Computed values

Compound	Symmetry	measured	Theory	Remark	Result
MnGe2O6	P42/mnm	-	r2SCAN+U	-	gap slope with pressure 32.6 meV/GPa; calculated gap slope with log volume -8.04 eV; calculated least direct gap slope with log volume -8.04 eV; log moment slope with log volume 0.46; hydrostatic bulk modulus 247 GPa
Ag3SbO4	P4122	-	DFT-r2SCAN	-	gap slope with pressure -18.5 meV/GPa; calculated gap slope with log volume 1.74 eV; calculated least direct gap slope with log volume 0.63 eV; hydrostatic bulk modulus 93.7 GPa
CuMnP2O7	C2	-	r2SCAN+U	-	gap slope with pressure -8.4 meV/GPa; calculated gap slope with log volume 0.92 eV; calculated least direct gap slope with log volume 0.82 eV; log moment slope with log volume 0.12; hydrostatic bulk modulus 110 GPa
GaSbO4	Cmmm	-	DFT-r2SCAN	-	gap slope with pressure 46.8 meV/GPa; calculated gap slope with log volume -9.37 eV; calculated least direct gap slope with log volume -9.37 eV; hydrostatic bulk modulus 200 GPa
Dy5(BO3)2F9	C2/c	-	DFT-r2SCAN	4f levels left out	gap slope with pressure 65.5 meV/GPa; calculated gap slope with log volume -8.43 eV; calculated least direct gap slope with log volume -8.62 eV; hydrostatic bulk modulus 129 GPa
Ba2MgSbAs	Cmc21	-	r2SCAN+rVV10	-	gap slope with pressure -49.8 meV/GPa; calculated gap slope with log volume 1.63 eV; calculated least direct gap slope with log volume 0.96 eV; hydrostatic bulk modulus 32.7 GPa
ScZr3F15	R-3c	-	DFT-r2SCAN	-	gap slope with pressure 36.2 meV/GPa; calculated gap slope with log volume -3.59 eV; hydrostatic bulk modulus 99.2 GPa
TaNSe	R-3m	-	r2SCAN+rVV10	-	gap slope with pressure -17.8 meV/GPa; calculated gap slope with log volume 0.81 eV; calculated least direct gap slope with log volume 0.18 eV; hydrostatic bulk modulus 45.4 GPa
NaMgBi	P4/nmm	-	r2SCAN+rVV10	-	gap slope with pressure 107 meV/GPa; calculated gap slope with log volume -2.93 eV; calculated least direct gap slope with log volume -3.01 eV; hydrostatic bulk modulus 27.4 GPa
pyrite-type ZnF2	-	ZnF2 (P42/mnm): bulk modulus 105.2 GPa (adiabatic)	DFT-r2SCAN	-	gap slope with pressure 24.1 meV/GPa; calculated gap slope with log volume -3.18 eV; calculated least direct gap slope with log volume -3.18 eV; hydrostatic bulk modulus 132 GPa
SrHBr	P4/nmm	-	DFT-r2SCAN	-	gap slope with pressure -83.7 meV/GPa; calculated gap slope with log volume 2.92 eV; calculated least direct gap slope with log volume 2.92 eV; hydrostatic bulk modulus 34.9 GPa
MgZnIn2F6	Fm-3m	-	DFT-r2SCAN	-	gap slope with pressure -20.3 meV/GPa; calculated gap slope with log volume 1.66 eV; calculated least direct gap slope with log volume 1.66 eV; hydrostatic bulk modulus 81.6 GPa